Q: What does LC-ωPBE-D3(BJ)/SMD//B3LYP-D4 give for the aqueous Al(OH)$_2$(H$_2$O)-PH$_2$ + OH⁻ reaction (Al–P cleavage, AlP cluster model) (3 additional explicit water molecules, 1 M etchant, hydrolysis) (remark: this method missed its lab check; the metal has fewer neighbors than in many solids, so may react far more easily than its film; the metal may hold too few waters; ωB97M-V's barriers on metals are below measured ones)?
A: The Gibbs energy barrier at 25 °C (largest rise from the reactants or any minimum reached first) is 38.7 kJ/mol and the log10 of the Eyring rate per bond in s⁻¹ (25 °C, 1 mol/L of etchant) is 6.0.

Task: estimate the ωB97M-V/SMD//B3LYP-D4 result for the aqueous cleavage of the Si-C bond of SiF3-C≡CH (a cluster model of a low-k film, as made or after a plasma) by OH⁻ (explicit solvation by 3 further H2O, 1 mol dm⁻³ etchant, associative mechanism as an alternative to the lowest route found) (remark: this method missed its lab check; rough, as a constrained structure stands in for a saddle).
Answer: Gibbs energy barrier at 25 °C (largest rise from the reactants or any minimum reached first) 84.2 kJ/mol

Q: What does ωB97M-V/SMD//B3LYP-D4 give for Si-O bond breaking by acid hydrolysis (H$_3$O⁺, aqueous) in the Si(OSiH$_3$)$_2$(OH)-OH cluster model of SiO$_2$ (associative attack at 1 molar etchant, with 3 more water molecules included explicitly) (remark: this method missed its lab check; probably too high, as the hydronium must stay beside the bond)?
A: The Gibbs energy barrier at 25 °C (largest rise from the reactants or any minimum reached first) is 71.9 kJ/mol, the log10 of the Eyring rate per bond in s⁻¹ (25 °C, 1 mol/L of etchant) is 0.2 and the log10 of the second-order Eyring rate constant per bond in L mol⁻¹ s⁻¹ (25 °C, dilute limit) is 0.2.

Task: estimate the PBE0-D3(BJ)/SMD//B3LYP-D4 result for water attack on cluster-modeled Sc$_2$O$_3$ (ScF$_2$(H$_2$O)-OSc(OH)$_2$(H$_2$O)) with Sc-O bond rupture in aqueous solution (hydrolysis pathway, in pure water, 3 extra water molecules treated explicitly) (remark: this method missed its lab check; the metal has fewer neighbors than in many solids, so may react far more easily than its film; the metal may hold too few waters; ωB97M-V's barriers on metals are below measured ones; forms with a further bridge, which can be much lower, were left out).
Answer: Gibbs energy barrier at 25 °C (largest rise from the reactants or any minimum reached first) 40.1 kJ/mol and log10 of the Eyring rate per bond in s⁻¹ (25 °C, in pure water) 5.8

Task: estimate the ωB97M-V/C-PCM//B3LYP-D4 result for the reaction in which H$_2$O$_2$ in water oxidizes the silicon–germanium bond of the SiGe model cluster Si(GeH$_3$)(OH)$_2$-GeH$_3$ (1 further explicit water, etchant at 1 mol/L, multistep oxidation) (remark: this method missed its lab check; ωB97M-V's barriers for Ge and SiGe are far above those from measured etch rates).
Answer: Gibbs energy barrier at 25 °C (largest rise from the reactants or any minimum reached first) 106.5 kJ/mol and log10 of the Eyring rate per bond in s⁻¹ (25 °C, 1 mol/L of etchant) -5.9

Task: estimate the LC-ωPBE-D3(BJ)/SMD//B3LYP-D4 result for Si nitride Si-N bond cleavage by H$_2$F$_3$⁻ (Si(NHSiH$_3$)$_2$(NH$_2$)-NH$_2$ cluster, aqueous phase) (explicit solvation by 3 further H2O, 1 mol dm⁻³ etchant, associative mechanism as an alternative to the lowest route found) (remark: this method missed its lab check; ωB97M-V's Si-N barriers are far below those from measured etch rates).
Answer: Gibbs energy barrier at 25 °C (largest rise from the reactants or any minimum reached first) 39.7 kJ/mol

Q: What does ωB97M-V/SMD//B3LYP-D4 give for water attack on cluster-modeled SiO$_2$ (SiF$_3$-OSiH$_3$) with Si-O bond rupture in aqueous solution (associative mechanism, in pure water, 4 extra water molecules treated explicitly) (remark: this method missed its lab check)?
A: The Gibbs energy barrier at 25 °C (largest rise from the reactants or any minimum reached first) is 32.4 kJ/mol and the log10 of the Eyring rate per bond in s⁻¹ (25 °C, in pure water) is 7.1.

Q: What does LC-ωPBE-D3(BJ)/SMD//B3LYP-D4 give for water attack on the SiN_x model cluster SiF3-NHSi(OH)3 in the aqueous phase with rupture of the Si–N bond (3 further explicit waters, in pure water, associative path) (remark: this method missed its lab check; ωB97M-V's Si-N barriers are far below those from measured etch rates)?
A: The Gibbs energy barrier at 25 °C (largest rise from the reactants or any minimum reached first) is 20.0 kJ/mol and the log10 of the Eyring rate per bond in s⁻¹ (25 °C, in pure water) is 9.3.

Task: estimate the PBE0-D3(BJ)/SMD//B3LYP-D4 result for the cleavage of the Si–Br bond in Si(SiH$_3$)$_3$–Br (a cluster model of halogen-etched silicon) by H$_3$PO$_4$ in aqueous solution (associative attack at 1 molar etchant, with 3 more water molecules included explicitly) (remark: this method missed its lab check).
Answer: Gibbs energy barrier at 25 °C (largest rise from the reactants or any minimum reached first) 30.3 kJ/mol and log10 of the Eyring rate per bond in s⁻¹ (25 °C, 1 mol/L of etchant) 7.5

Task: estimate the ωB97M-V/C-PCM//B3LYP-D4 result for the aqueous cleavage of the Si-N bond of Si(OH)3-NHSi(NH2)3 (a cluster model of silicon nitride) by HF with H3O⁺ (3 further explicit waters, etchant at 1 mol/L, its parts already together, associative path) (remark: this method missed its lab check; ωB97M-V's Si-N barriers are far below those from measured etch rates).
Answer: Gibbs energy barrier at 25 °C (largest rise from the reactants or any minimum reached first) 33.7 kJ/mol and log10 of the Eyring rate per bond in s⁻¹ (25 °C, 1 mol/L of preassociated etchant) 6.9

Task: estimate the LC-ωPBE-D3(BJ)/SMD//B3LYP-D4 result for H$_3$O⁺-assisted Si–N scission of Si(OSiH$_3$)$_3$-NHSiH$_3$ (SiON cluster model) by H$_3$PO$_4$ in water (associative reaction path, 1 M etchant as a preformed complex, 3 added explicit waters) (remark: this method missed its lab check; ωB97M-V's Si-N barriers are far below those from measured etch rates).
Answer: Gibbs energy barrier at 25 °C (largest rise from the reactants or any minimum reached first) 34.8 kJ/mol and log10 of the Eyring rate per bond in s⁻¹ (25 °C, 1 mol/L of preassociated etchant) 6.7

Q: What does LC-ωPBE-D3(BJ)/SMD//B3LYP-D4 give for the aqueous oxidation of the Si-H bond of Si(OH)-H on an edge of a ten-atom cage cut from silicon and capped with H, as on a (100) face (a cluster model of silicon) by peracetic acid with HF (3 further explicit waters, etchant at 1 mol/L, its parts already together, multistep oxidation) (remark: this method missed its lab check)?
A: The Gibbs energy barrier at 25 °C (largest rise from the reactants or any minimum reached first) is 113.4 kJ/mol and the log10 of the Eyring rate per bond in s⁻¹ (25 °C, 1 mol/L of preassociated etchant) is -7.1.